1. AuRhNb in I4mm: HSE12s electronic density of states near the Fermi level (within about 0.4 eV) 0.446 states/eV per atom
2. SnLaSbO6 in P-31m: r²SCAN m_e* 0.57 m₀
3. Ba4ZrTa2RuO12 in R-3m: GGA-PBEsol (remark: doubtful: the cell and its end members may not have kept one structure) excess enthalpy over a mechanical mixture of R-3m Ba4ZrRu3O12 and R-3m Ba4ZrTa3O12 -118.0 meV per atom
4. In2Ni4Sr(101) surface in I4/mcm, 13.8 Å thin film: HSE calculated bandgap energy 0.00 eV
5. Zn3Mg5O8 in R-3m, Al-on-Mg substitution (site 1 of 3), dopant: Al, 6.67%: HSE calculated largest spacing between adjacent energy levels near the Fermi level 3.275 eV, calculated gap between the highest occupied and lowest unoccupied levels 0.000 eV
6. CoCrTi2(110) surface in P4/mmm, 4.2 Å thin film: r²SCAN surface formation energy 2.30 J m⁻²
7. Sn4ZrS4Se6 in P3m1, neutral Se vacancy defect (site 5 of 6), 45-atom host supercell, chemical potentials taken from the elemental phases: PET-OMat-S+D3(BJ) (machine-learned potential) defect formation energy 2.70 eV
8. AlTiN2(11-20) surface in R-3m, 7.2 Å thin film: r²SCAN electron work function 3.68 eV
9. Mo2VSe2Te4 in P3m1: rVV10 max. atomic spin moment m_s 1.096 μ_B
10. AuMn3Ta2 in P63/mmc: HSE (remark: doubtful: a missing or small moment may come from starting with too little spin, or none) formation enthalpy 0.85 eV per atom
11. Pd6Ba2BSb in C2/m, neutral Pd vacancy defect, supercell size: 30 atoms: HSE12s (remark: doubtful: the average over energy may be far from the value at the Fermi level itself, and can even change the other way) electronic density of states near the Fermi level (within about 0.4 eV) 0.381 states/eV per atom
12. PbSr4Se5(100) surface in I4/m, 19.6 Å thin film: HISS+SOC calculated direct gap E_g,dir 2.170 eV
13. alpha-tin in Fd-3m, Br on a lattice site, 1 out of 32: r²SCAN substitutional energy 0.87 eV
14. vanadium(III) oxyfluoride (VOF) in P41212, (001) face, 7.6 Å thin film: WC total magnetic moment per atom 0.67 μB/atom
15. Co5Ta4(100) surface in I4/mmm, 8.0 Å thin film: MVS electronic density of states near the Fermi level (within about 0.2 eV) 0.905 states/eV per atom
16. AgCd2GaS4 in Pmn21, Pb substituting for Ga, 1 in 4: PBE0 calculated gap between the highest occupied and lowest unoccupied levels 1.162 eV, M_tot per cell 1 μ_B, max. atomic spin moment m_s 0.179 μ_B